DFT results

Calculations on HgZn$_{4}$S$_{4}$Se (Imm2, No. 44) with PBEsol (remark: doubtful) yield a static relative permittivity of 12.1.
Calculations on Pd$_{8}$CdAu$_{7}$Bi$_{2}$ (Cm, No. 8) with PBEsol yield an average volume per atom of 16.8 Å^3/atom.
With r2SCAN, we obtain for a Li-on-Zn substitution (Li$_{Zn}$) in W$_{2}$Ir$_{3}$Zn (P4/mmm, No. 123) (1 out of 4) a lattice parameter a of 2.803 Å, a lattice parameter c of 10.99 Å, a mean dopant–neighbour distance over the 12 closest atoms of 2.695 Å and a volume change per atom of -0.614 %.
With r2SCAN+SOC, we obtain for Hf$_{2}$Ta$_{3}$Si$_{4}$(100) surface (P2$_{1}$/c, No. 14) (12.8 Å thick layer) a work function Φ of 4.73 eV.